DFT results

SiO2 on (111)-oriented Si, Si atom (bonded to 4 Si at 2.33 to 2.36 Å; 2.6 Å from the defect's centre; 7.9 Å into the Si from the other interface) at interstitial H (charge -1; 8.5 Å into the Si from the interface) in a stack by PBEsol ΔSCF on HSE06 geometries (remark: atoms' shifts narrowly missed their lab check; one small model of the interface; the frozen core made Si's shifts 12% too large in test molecules) -> core-level Si 2p binding-energy shift (relative to the mean line inside the Si without the defect) -0.48 eV, initial-state part of the Si 2p shift (relative to the mean line inside the Si without the defect) -0.44 eV, final-state (screening) part of the Si 2p shift (relative to the mean line inside the Si without the defect) -0.04 eV
HfO2/SiO2/strained-Si0.75Ge0.25(001) stack (Si in-plane lattice parameter), Si atom (bonded to 1 O at 1.66 Å, 2 Ge at 2.35 to 2.36 Å and 1 Si at 2.42 Å; bonded to the added O; 0.7 Å into the Si0.75Ge0.25 from the Si0.75Ge0.25/SiO2 interface at the channel's lower face) at a Si dangling bond (backed by two Ge and one Si) with added OH (charge 0; 0.3 Å into the amorphous SiO2 from the Si0.75Ge0.25/SiO2 interface at the channel's lower face) in a stack by r²SCAN ΔSCF on HSE06 geometries (remark: atoms' shifts narrowly missed their lab check; one small model of the interface; the alloy is an ordered stand-in; the frozen core made Si's shifts 12% too large in test molecules) -> core-level Si 2p binding-energy shift (relative to the same atom without the defect) 0.79 eV
SiO2 on 4H-SiC(11-20), Si atom (bonded to 2 O at 1.63 to 1.77 Å and 2 C at 1.86 to 1.88 Å; 3.2 Å from the defect's centre; 0.7 Å into the 4H-SiC from the interface) at a Si vacancy (charge +1; spin moment 1 μB; 0.7 Å into the 4H-SiC from the interface) in a stack by HSE06 ΔSCF (remark: atoms' shifts narrowly missed their lab check; one small model of the interface; the mean of any spin-split line; includes a wider rearrangement of the stack; atoms move off their sites; the frozen core made Si's shifts 12% too large in test molecules) -> core-level Si 2p binding-energy shift (relative to the same atom without the defect) 1.67 eV